Computed values

According to r2SCAN+rVV10, a film of cubic KBr(100) on cubic BP(100), coincidence cell 2 has a work of separation of 0.261 J/m², a shortest distance across of 3.39 Å and an interface dipole of -0.680 eV.
According to r2SCAN+rVV10, a film of cubic ZnSe(110) on rhombohedral KHoS2(10-14) has a work of separation of 0.540 J/m², a shortest distance across of 2.39 Å and an interface dipole of 1.28 eV.
At the r2SCAN+rVV10 level, a film of hexagonal Co(0001) on fluorite CaF2(111) (remark: this method failed a lab check: work of separation) shows a work of separation of 0.498 J/m².
According to r2SCAN+rVV10, a film of corundum-type Mg4Nb2O9(0001) on tetragonal BiOF(001) has a work of separation of 0.767 J/m², a shortest distance across of 1.91 Å and an interface dipole of 0.343 eV.
According to r2SCAN+rVV10, Pm-3m PrCd(110) on Pnma Sb2S3(100) (remark: this method failed a lab check: work of separation) has a work of separation of 1.49 J/m².
At the r2SCAN+rVV10 level, a film of cubic TiC(100) on fcc Ni(100) shows a work of separation of 3.57 J/m², a shortest distance across of 1.97 Å and a contact potential of -0.426 eV.
At the r2SCAN+rVV10 level, a film of fcc Ni(110) on cubic CdSe(110) (remark: this method failed a lab check: work of separation) shows a work of separation of 1.93 J/m².
According to r2SCAN+rVV10, a film of rock-salt LiF(100) on hexagonal CuAlO2(10-10) has a work of separation of 0.592 J/m², a shortest distance across of 1.86 Å and an interface dipole of -1.77 eV.
At the r2SCAN+rVV10 level, a film of fcc Au(111) on orthorhombic W2C(010) shows a work of separation of 3.35 J/m² and a shortest distance across of 2.23 Å.
According to r2SCAN+rVV10, a film of rock-salt MgO(100) on spinel ZnRh2O4(100) has a work of separation of 1.49 J/m², a shortest distance across of 2.00 Å and an interface dipole of -0.606 eV.
At the r2SCAN+rVV10 level, a film of antifluorite Na2O(110) on cubic SiGe(110) shows a work of separation of 2.03 J/m², a shortest distance across of 1.72 Å and an interface dipole of -3.72 eV.
At the r2SCAN+rVV10 level, a film of fcc Rh(110) on rhombohedral ZnSnF6(01-12) (remark: this method failed a lab check: work of separation) shows a work of separation of 0.531 J/m².